Simulation summary

- Bi2Te2Se, 2D slab, -0.8% biaxial strain in its plane: PET-MAD-S 1.6 (machine-learned potential) strain energy 0.877 meV atom⁻¹, mean normal membrane stress (tension positive) -0.556 N/m